- La4Ga3Ge in Pmm2, no. 25: DFT (r2SCAN) bulk modulus B 53 GPa
- Ta4BeAl in P4/mcc, no. 124: DFT (r2SCAN) bulk modulus B 193 GPa
- Ba2Si3O8 in P21/c, no. 14: r2SCAN+rVV10 bulk modulus B 66 GPa
- Lu2Se in P63/mmc, no. 194: DFT (r2SCAN) bulk modulus B 66 GPa